At the r²SCAN+rVV10 level, P63/mmc MoSe2(0001) on P-3m1 ZrSe2(0001) shows a work of interfacial separation of 0.290 J/m², a shortest interatomic distance across the interface of 3.42 Å and an interface dipole barrier of -0.148 eV. At the r²SCAN+rVV10 level, trigonal ZrTe2(0001) with an orthorhombic NiGe(101) overlayer shows a work of interfacial separation of 0.974 J/m², a shortest interatomic distance across the interface of 2.57 Å and a junction contact potential of -0.282 eV.